DFT results

zinc blende InSb in F$\bar{4}$3m, Cl interstitial defect; r²SCAN+rVV10; shortest Cl–In bond length, q = +1 2.52 Å